DFT results

We ran LAK on r2SCAN geometries on an O atom (bonded to 1 In, 1 Ga and 1 Zn; 3.16 Å from the defect) at an O vacancy (charge +2; the missing O was bonded to 1 In, 1 Ga and 1 Zn; nearest metals Zn at 2.3 Å, In at 2.6 Å, Ga at 2.7 Å, Zn at 3.2 Å and In at 3.4 Å) in amorphous InGaZnO4 (remark: such values missed their lab check; a learned potential made the glass) and found that its ¹⁷O C_Q is 5.16 MHz.